According to PBEsol+DMFT, Cu2Nb (space group P6/mmm, hexagonal) has a theoretical E_gap of 0.00 eV.

According to r²SCAN, I4InO12Rb (space group C2, monoclinic) has a theoretical E_gap of 3.58 eV.